Computed values

Formula, Case, Functional, Remark, Result
amorphous W80Si20, -, r2SCAN, a learned potential made the glass; this method failed its lab check, total thermal conductivity λ at T = 100 K 1.94 W/mK; total thermal conductivity λ at T = 150 K 2.74 W/mK; total thermal conductivity λ at T = 200 K 3.52 W/mK; total thermal conductivity λ at T = 250 K 4.28 W/mK; total thermal conductivity λ at T = 400 K 6.56 W/mK; total thermal conductivity λ at T = 500 K 8.11 W/mK
amorphous Te₄₉S₃₅Sb₁₆, -, r²SCAN with HSE06's shift, a learned potential made the glass, n(1550 nm) 4.048
amorphous As24Sb21Ge9Se46, -, r²SCAN+rVV10, a learned potential made the glass; this method failed its lab check; its conductivities tend to be low, "thermal conductivity (Allen-Feldman, 100 K) 0.132 W/mK; thermal conductivity (Allen-Feldman, 150 K) 0.140 W/mK; thermal conductivity (Allen-Feldman, 200 K) 0.143 W/mK; thermal conductivity (Allen-Feldman, 250 K) 0.144 W/mK; thermal conductivity (Allen-Feldman, 400 K) 0.146 W/mK; thermal conductivity (Allen-Feldman, 500 K) 0.147 W/mK"
amorphous ZrO₂-Al₂O₃-HfO₂ (molar ratio 56.8:18.3:24.9), -, r²SCAN+rVV10, a learned potential made the glass, average Born dynamical charge of aluminum 3.01 e; average Born dynamical charge of hafnium 4.93 e; average Born dynamical charge of oxygen -2.36 e; average Born dynamical charge of zirconium 4.98 e
amorphous In₂O₃-SnO₂-SiO₂ (molar ratio 70.9:17.1:12), -, r²SCAN with HSE06's shift, a learned potential made the glass, n(633 nm) 2.087
amorphous Si43Y26Al24B7 oxide, -, r²SCAN+rVV10, a learned potential made the glass, mass density (ρ) 3.31 g cm⁻³
amorphous La₂O₃-ZrO₂-TiO₂ (molar ratio 25:38.7:36.2), -, r²SCAN+rVV10, a learned potential made the glass, isochoric specific heat capacity from harmonic phonons at 100 K 0.184 J g⁻¹ K⁻¹; isochoric specific heat capacity from harmonic phonons at 150 K 0.276 J g⁻¹ K⁻¹; isochoric specific heat capacity from harmonic phonons at 200 K 0.345 J g⁻¹ K⁻¹; isochoric specific heat capacity from harmonic phonons at 250 K 0.395 J g⁻¹ K⁻¹; isochoric specific heat capacity from harmonic phonons at room temperature 0.431 J g⁻¹ K⁻¹; isochoric specific heat capacity from harmonic phonons at 400 K 0.475 J g⁻¹ K⁻¹
amorphous In₄₀O₆₀, "Hf substituting for In, averaged over sites, E_F = E_VBM, μ_Hf from hcp Hf and μ_In from tetragonal In", r2SCAN, the same calculation in HSE06 failed its lab check; a learned potential made the glass, defect formation energy E_f in the +1 charge state -7.04 eV